First-principles data

Compound & Space group & Theory & Calculated band gap [eV] \\
\hline
NiPt$_2$Ta & I4/mmm & HISS+SOC & 0.00 \\